Within harmonic transition-state theory on r2SCAN+rVV10//rev-vdW-DF2, the reaction SiH3CH3* → CH3* + SiH3* on Si-terminated MnP-type RhSi(011) (axes b < a < c) precovered with 8.8 Cl per nm² (1.58 nm² cell) (remark: the same calculation in rev-vdW-DF2 missed its lab check on clean surfaces' barriers; a pose with a barely broken bond is lower; an adsorbed state may be short-lived; the saddle has no imaginary mode on a rigid slab) is found to have a base-10 logarithm of the forward reaction rate constant in s⁻¹ at 200 °C of 2.7, a base-10 logarithm of the forward reaction rate constant in s⁻¹ at 300 °C of 3.9 and a base-10 logarithm of the forward reaction rate constant in s⁻¹ at 400 °C of 4.8.
Ca on Ga's site next to S on N's site in wurtzite GaN in P63mc (charge +1, spin 1/2, about Cs symmetry, nucleus: N with 4 Ga at 1.92 to 1.96 Å, 2.86 Å from the atom with the most spin, mean of 2 alike) was studied in DD-PBE0 on HSE06 geometries, where its ¹⁴N Fermi contact hyperfine constant equals 3.62 MHz, its ¹⁴N anisotropic hyperfine constant b (A∥ = a + 2b) equals 3.59 MHz, its ¹⁴N nuclear quadrupole coupling constant equals 0.23 MHz and its integrated spin magnetization in the atom's Voronoi volume equals 0.064 electrons.
Within r2SCAN ΔSCF on r2SCAN+rVV10 geometries, a surface O atom (bonded to Zn, and to Si of the adsorbate; accepting an H bond from O; 0.6 Å above the adsorbate-free surface's top heavy atom) beside reacted trisilylamine (split into H8NSi3 (on O and Zn) and H (on Zn)) on hydroxylated wurtzite ZnO(0001) with a bridging OH density of 5.6 × 10¹⁴ cm⁻² (at a coverage of 0.92/nm²) (remark: its lab check passed, but had no case like this; the slab has an unscreened polarization field; other products may be lower) is found to have a final-state contribution to the O 1s core-level shift relative to the substrate peak of 0.89 eV.
Within HSE06 on r2SCAN geometries, an O atom (bonded to 4 In at 2.11 to 2.51 Å) in amorphous InZnO_x (In/Zn = 1/3) (quenched sample no. 6, free of defects) (remark: such values missed their lab check; a learned potential made the glass) is found to have a C_Q (e²qQ/h) of ¹⁷O of 2.12 MHz.
Within unimolecular rate theory on CCSD(T)//PBE0-D3(BJ), gaseous PtI2 (N2 bath gas at 100 Pa, reactant at 10 Pa) (remark: the same calculation in ωB97M-V missed its lab check on main-group rates; a large T1 diagnostic; the program warned about an electronic state; spin-orbit coupling is treated only roughly) is found to have a decadic logarithm of the maximum total rate coefficient for single-step unimolecular decomposition in s⁻¹ at 100 °C of -20.9, a decadic logarithm of the maximum total rate coefficient for single-step unimolecular decomposition in s⁻¹ at 200 °C of -14.3, a decadic logarithm of the maximum total rate coefficient for single-step unimolecular decomposition in s⁻¹ at 300 °C of -10.1 and a decadic logarithm of the maximum total rate coefficient for single-step unimolecular decomposition in s⁻¹ at 400 °C of -7.2.
the elementary step CH3CH(CH3)OH* → CH3C(CH3)OH* + H* on Ir(111) precovered with 1.9 cyclopentadienyl groups per nm² (1.61 nm² of surface per periodic cell) was studied in RPBE//rev-vdW-DF2 (remark: the layer has a lower arrangement that the search missed; the reactant is unbound in this method, so this means little), where its activation barrier relative to the adsorbed reactant equals 1.02 eV.
Within PBEsol on HSE06 geometries, Au on a lattice site in cubic diamond (C) (charge 0, spin 3/2, about Td symmetry, nucleus: Au with 4 C at 1.91 Å, part of the defect and with the most spin) is found to have an integrated spin magnetization in the atom's Voronoi volume of 0.625 electrons.
Within r2SCAN with HSE06 band edges, substitutional Ti on the Al site in luzonite Ga0.75Al0.25As (atomically ordered alloy) (remark: this method missed its lab check) is found to have a highest thermodynamically stable charge state of 1 e and a minimum stable charge q_min of -1 e.
The Ga–Mg complex (Ga(Al)–Mg(Al)) in corundum (Al2O3) (charge +1, spin 1, about C1 symmetry, nucleus: Ga with 6 O at 1.90 to 2.06 Å, part of the defect, 4.86 Å from the atom with the most spin) was studied in DD-PBE0 on HSE06 geometries (remark: the isotropic part lacks core polarization), where its ⁶⁹Ga isotropic hyperfine coupling equals -5.19 MHz and its ⁶⁹Ga anisotropic hyperfine parameter b (A∥ = a + 2b) equals 0.46 MHz.
Within RPBE//r2SCAN+rVV10, the reaction O-H* + AlCl3 → O-AlCl2* + HCl (first ligand exchange) on hydroxylated bixbyite In2O3(111) (3.4 bridging OH nm⁻²) (cell cross-section 1.78 nm² parallel to the surface) (remark: r2SCAN+rVV10 missed its lab check on barriers; the saddle may be that of another motion) is found to have an Ea from the adsorbed state of 1.15 eV, an ETS relative to separated reactants of -0.60 eV, an activation energy of the reverse reaction starting from an intermediate of 0.35 eV and an overall reaction barrier, maximum energy rise from any state to a subsequent state, including product desorption of 1.15 eV.
Within LAK on r2SCAN+rVV10 geometries, 2H-WS2 (P63/mmc) with Te on 2.08% of the S sites (7.7×10²⁰ cm⁻³) (bulk layered crystal, periodic array of neutral dopants, at the undoped r2SCAN+rVV10 lattice, no spin-orbit coupling) (remark: not checked against measurements) is found to have a number of mobile carriers per dopant in the bands of the host of 0.00.
Within PBEsol on r2SCAN geometries, Si hopping between interstitial positions in AlTa2C in P6_3/mmc, #194 (remark: not checked against measurements) is found to have an in-plane migration barrier, (001) plane of 0.39 eV, an upper bound on the migration barrier for three-dimensional diffusion of 7.31 eV and a highest saddle-point energy along the Si diffusion path relative to bulk Si of 2.06 eV.